First-principles data

- bare θ-TaN(0001), ending in Ta, F atom (in F4Mo; bonded to Mo, and to Ta of the surface; one of 2 alike) of reacted MoF6 (split into F4Mo (on Ta) and 2 × F (on Ta)), coverage 1.12 per nm²: RPBE ΔSCF on r2SCAN+rVV10 geometries (remark: its lab check passed, but had no case like this; the surface is metastable, as it has a lower form; other products may be lower) core-level F 1s binding energy (from the Fermi level, calibrated to one measured line) 684.97 eV
- [TeF5(OH)]²⁻ anion in water, distorted octahedral, singlet: ωB97M-V/SMD//B3LYP-D4 with no outer waters intrinsic atomic orbital charge on Te 2.25 e, mean intrinsic atomic orbital charge per F ligand -0.74 e, intrinsic atomic orbital charge on the hydroxide ligand -0.53 e, intrinsic atomic orbital charge on the most positive H 0.393 e